Computed values

With HSE06, we obtain for a neutral W vacancy (site 1 of 3) in TaNbW6 [Cmmm] (32-atom cell, from the pure elements) (remark: doubtful: it includes the strain energy of another functional's geometry) a formation energy E_f of 4.2 eV.

Calculations on the neutral V_Hf defect (site 3 of 3) in tetragonal MgHf₃Pd₄ intermetallic [P4/mmm] (32-atom supercell, referenced to the pure elements) with r2SCAN+SOC yield a formation energy E_f of 1.3 eV.

With BEEF-vdW, we obtain for orthorhombic ordered PbSnSe₀.₂₅S₁.₂₅Te₀.₅ [Fmm2] a formation energy per atom of -0.5 eV atom⁻¹.

Calculations on the (112̄0) face of rhombohedral barium vanadium fluoride (BaVF₆) [R3̄] (d_slab = 7.4 Å) with PBEsol yield an ionization potential of 5.6 eV.